DFT results

We ran Boltzmann equation in PET-MAD, on a structure that the potential relaxed and DFT didn't on CsRbPt3Se4 (Fmm2) (temperature: 300) and found that its share of the lattice thermal conductivity that is tunnelling between modes at 300 K by the Boltzmann equation in a learned potential is 8 %, its share of the heat-carrying phonons' scattering that is by four-phonon collisions at 300 K by the Boltzmann equation in a learned potential is 16 % and its free path beyond which half of the heat is carried at 300 K by the Boltzmann equation in a learned potential is 12.3 nm.
When RbBaBi (Pnma) (temperature: 300) is calculated with Boltzmann equation in PET-MAD, on a structure that the potential relaxed and DFT didn't, the share of the lattice thermal conductivity that is tunnelling between modes at 300 K by the Boltzmann equation in a learned potential is 10 %, the share of the heat-carrying phonons' scattering that is by four-phonon collisions at 300 K by the Boltzmann equation in a learned potential is 11 % and the free path beyond which half of the heat is carried at 300 K by the Boltzmann equation in a learned potential is 12.4 nm.
We ran Boltzmann equation in PET-OMat, on a structure that the potential relaxed and DFT didn't on RuVAs (F-43m, no. 216) (temperature: 300) and found that its share of the lattice thermal conductivity that is tunnelling between modes at 300 K by the Boltzmann equation in a learned potential is 1 %, its share of the heat-carrying phonons' scattering that is by four-phonon collisions at 300 K by the Boltzmann equation in a learned potential is 5 % and its free path beyond which half of the heat is carried at 300 K by the Boltzmann equation in a learned potential is 60.4 nm.
When AlLi3P2 (Ibam, no. 72) (temperature: 300) is calculated with Boltzmann equation in PET-MAD, on a structure that the potential relaxed and DFT didn't, the share of the lattice thermal conductivity that is tunnelling between modes at 300 K by the Boltzmann equation in a learned potential is 4 %, the share of the heat-carrying phonons' scattering that is by four-phonon collisions at 300 K by the Boltzmann equation in a learned potential is 6 % and the free path beyond which half of the heat is carried at 300 K by the Boltzmann equation in a learned potential is 30.3 nm.
When marcasite-type RuTe2 (temperature: 300, grain: 50) is calculated with Boltzmann equation in PET-MAD, on a structure that the potential relaxed and DFT didn't, the share of the lattice thermal conductivity that is tunnelling between modes at 300 K by the Boltzmann equation in a learned potential is 0.0 %, the share of the heat-carrying phonons' scattering that is by four-phonon collisions at 300 K by the Boltzmann equation in a learned potential is 6 %, the free path beyond which half of the heat is carried at 300 K by the Boltzmann equation in a learned potential is 54.3 nm and the mean lattice thermal conductivity in grains of 50 nm at 300 K by the Boltzmann equation in a learned potential is 8.65 W/(m K).
When AuLa2RbTe4 (Cmcm, no. 63) (temperature: 300) is calculated with Boltzmann equation in PET-MAD, on a structure that the potential relaxed and DFT didn't, the share of the lattice thermal conductivity that is tunnelling between modes at 300 K by the Boltzmann equation in a learned potential is 24 %, the share of the heat-carrying phonons' scattering that is by four-phonon collisions at 300 K by the Boltzmann equation in a learned potential is 20 % and the free path beyond which half of the heat is carried at 300 K by the Boltzmann equation in a learned potential is 10.1 nm.
When K2UO4 (Pbam) (temperature: 300) is calculated with Boltzmann equation in PET-OMat, on a structure that the potential relaxed and DFT didn't, the share of the lattice thermal conductivity that is tunnelling between modes at 300 K by the Boltzmann equation in a learned potential is 6 %, the share of the heat-carrying phonons' scattering that is by four-phonon collisions at 300 K by the Boltzmann equation in a learned potential is 9 % and the free path beyond which half of the heat is carried at 300 K by the Boltzmann equation in a learned potential is 9.1 nm.
When Sc2ZnSe4 (Fd-3m, no. 227) (temperature: 300, grain: 50) is calculated with Boltzmann equation in PET-MAD, on a structure that the potential relaxed and DFT didn't, the share of the lattice thermal conductivity that is tunnelling between modes at 300 K by the Boltzmann equation in a learned potential is 4 %, the share of the heat-carrying phonons' scattering that is by four-phonon collisions at 300 K by the Boltzmann equation in a learned potential is 6 %, the free path beyond which half of the heat is carried at 300 K by the Boltzmann equation in a learned potential is 86.5 nm and the mean lattice thermal conductivity in grains of 50 nm at 300 K by the Boltzmann equation in a learned potential is 3.11 W/(m K).